Ir2PdSn4 (R-3m), substitutional Cd on the Sn site (6-fold site), 1 in 16; DFT (PBEsol); energy of substitution: 0.95 eV
SrLa2ZrO6 (R3), substitutional Ta on the Zr site, 1 in 4; MS1 (remark: doubtful: it includes the strain energy of another functional's geometry); energy of substitution: 3.34 eV
Hf3Sn2S2Se8 (P-3m1), substitutional Sb on the Sn site, 1 in 6; mBEEF (remark: doubtful: it includes the strain energy of another functional's geometry); energy of substitution: 0.91 eV
ZrAu (P4/mmm), substitutional Ag on the Au site, 1 in 16; hybrid DFT (HSE06); energy of substitution: 0.91 eV